Computed values

formula  space group  case  theory  density of electronic states g(E) within roughly 0.2 eV on either side of the Fermi level [states/eV per atom]
TiWGe2Si2  F222  (110) surface, 4.1 Å film  rev-vdW-DF2  0.343